Simulation summary

A 2D form of Ga2SeS [P2/m, #10] (1-layer slab) was studied in r²SCAN+D3(BJ) (remark: doubtful), where its hole mass (harmonic mean over directions) equals 3.243 m_e.
Within r²SCAN, Cs2Au4AsP [Amm2, #38] (remark: doubtful) is found to have a hole mass (harmonic mean over directions) of 0.608 m_e.
Within LDA, a 2D form of CaCdI4 [C2/m, #12] (1-layer slab) (remark: doubtful) is found to have a hole mass (harmonic mean over directions) of 0.881 m_e.
Within r²SCAN+D3(BJ), HfS2Cl2 [C2/m, #12] (remark: doubtful) is found to have a hole mass (harmonic mean over directions) of 2.332 m_e.
Ag2CdSnTeS2Se [Cm, #8] was studied in TASK (remark: doubtful), where its hole mass (harmonic mean over directions) equals 0.366 m_e.
Mg2Pb2TeSSe2 [P-1] was studied in PBEsol, where its hole mass (harmonic mean over directions) equals 1.051 m_e and its energy of mixing from MgPbSSe and MgPbTeSe in the C2/m structure equals 27.44 meV/atom.
LaSc3N2O3 [Cm] was studied in PBEsol (remark: doubtful), where its hole mass (harmonic mean over directions) equals 1.028 m_e.
Within r²SCAN+D4, CsHgBrICl [P2_1/m, #11] is found to have a hole mass (harmonic mean over directions) of 1.577 m_e.